Simulation summary

[v2-sregTM] Fe2Pd6CuAg [No. 8]: net magnetic moment μ = 0.7 μ_B/atom